{"formula": "SrHfS4", "sg": "P21, #4", "xc": "r2SCAN+rVV10", "density [g/cm³]": 5.24, "energy above competing phases [meV/atom]": 95, "cohesive energy [eV/atom]": 5.16}
{"formula": "IrSbTe4", "sg": "P1", "xc": "r2SCAN+rVV10", "density [g/cm³]": 8.08, "energy above competing phases [meV/atom]": 67, "cohesive energy [eV/atom]": 3.58, "states at Fermi level [per eV per atom]": 0.12}
{"formula": "Zr3Mo5N3", "sg": "P4/mmm, #123", "xc": "r²SCAN", "density [g/cm³]": 8.69, "cohesive energy [eV/atom]": 6.47, "states at Fermi level [per eV per atom]": 0.36}
{"formula": "Ti3BC", "sg": "Cmcm, #63", "xc": "r²SCAN", "density [g/cm³]": 4.59, "energy above competing phases [meV/atom]": 82, "cohesive energy [eV/atom]": 6.30, "states at Fermi level [per eV per atom]": 0.65}
{"formula": "Ga2GeTe4", "sg": "C2, #5", "xc": "r2SCAN+rVV10", "density [g/cm³]": 5.41, "energy above competing phases [meV/atom]": 76, "cohesive energy [eV/atom]": 3.09}
{"formula": "BaNdV2O6", "sg": "P4/mmm, #123", "xc": "r²SCAN", "density [g/cm³]": 6.72, "energy above competing phases [meV/atom]": 25, "states at Fermi level [per eV per atom]": 0.30}
{"formula": "CsFe2O4", "sg": "P6322", "xc": "r2SCAN+U", "density [g/cm³]": 3.97, "energy above competing phases [meV/atom]": 110}
{"formula": "CuPt3CrS5", "sg": "C2/m, #12", "xc": "r2SCAN+rVV10", "density [g/cm³]": 7.92, "energy above competing phases [meV/atom]": 58, "cohesive energy [eV/atom]": 4.73}
{"formula": "CuSc3O5", "sg": "P-6m2, #187", "xc": "r²SCAN", "density [g/cm³]": 4.06, "energy above competing phases [meV/atom]": 97, "cohesive energy [eV/atom]": 6.56}
{"formula": "Fe3NiP2", "sg": "Pmc21, #26", "xc": "r²SCAN", "density [g/cm³]": 7.32, "energy above competing phases [meV/atom]": 16, "cohesive energy [eV/atom]": 4.60, "states at Fermi level [per eV per atom]": 0.31}
{"formula": "Mn7Ge2Sb16", "sg": "R-3, #148", "xc": "r²SCAN", "density [g/cm³]": 6.54, "cohesive energy [eV/atom]": 2.88, "states at Fermi level [per eV per atom]": 0.223}
{"formula": "Fe3H", "sg": "I4/mmm", "xc": "r²SCAN", "density [g/cm³]": 7.49, "energy above competing phases [meV/atom]": 39, "cohesive energy [eV/atom]": 4.04, "states at Fermi level [per eV per atom]": 0.37}
{"formula": "MgPd2", "sg": "Pnma, #62", "xc": "r²SCAN", "density [g/cm³]": 8.59, "energy above competing phases [meV/atom]": -12, "cohesive energy [eV/atom]": 3.89, "states at Fermi level [per eV per atom]": 0.20}
{"formula": "GaHfN2", "sg": "Pm", "xc": "r²SCAN", "density [g/cm³]": 9.52, "states at Fermi level [per eV per atom]": 0.123}
{"formula": "Sc2WN4", "sg": "Pnma, #62", "xc": "r²SCAN", "density [g/cm³]": 5.99, "cohesive energy [eV/atom]": 6.48}
{"formula": "TlFeO2", "sg": "P21", "xc": "r2SCAN+U", "density [g/cm³]": 6.78, "energy above competing phases [meV/atom]": 51}
{"formula": "TaSb7Se13", "sg": "R3m, #160", "case": "spin polarisation off", "xc": "r2SCAN+rVV10", "density [g/cm³]": 5.05, "cohesive energy [eV/atom]": 3.27}
{"formula": "GaSiP", "sg": "Imm2, #44", "case": "spin polarisation off", "xc": "r²SCAN", "density [g/cm³]": 3.53, "cohesive energy [eV/atom]": 3.94}
{"formula": "AlMo3O6", "sg": "R-3, #148", "xc": "r2SCAN+U", "density [g/cm³]": 6.18, "energy above competing phases [meV/atom]": 29}
{"formula": "CoNi6Ga", "sg": "R-3m, #166", "xc": "r²SCAN", "density [g/cm³]": 9.21, "energy above competing phases [meV/atom]": 23, "cohesive energy [eV/atom]": 4.56, "states at Fermi level [per eV per atom]": 0.83}
{"formula": "Sr3TaO5", "sg": "P21, #4", "xc": "r²SCAN", "density [g/cm³]": 6.01, "energy above competing phases [meV/atom]": 36, "cohesive energy [eV/atom]": 6.14}
{"formula": "FeSn2Ge", "sg": "P-3m1, #164", "xc": "r²SCAN", "density [g/cm³]": 5.88, "energy above competing phases [meV/atom]": 72, "cohesive energy [eV/atom]": 3.72, "states at Fermi level [per eV per atom]": 0.34}
{"formula": "InSbSiSe5", "sg": "P21/c, #14", "xc": "r2SCAN+rVV10", "density [g/cm³]": 4.83, "energy above competing phases [meV/atom]": 7, "cohesive energy [eV/atom]": 3.46}
{"formula": "TcAg2Zn", "sg": "P4/nmm, #129", "xc": "r²SCAN", "density [g/cm³]": 10.03, "energy above competing phases [meV/atom]": 95, "cohesive energy [eV/atom]": 3.33, "states at Fermi level [per eV per atom]": 0.37}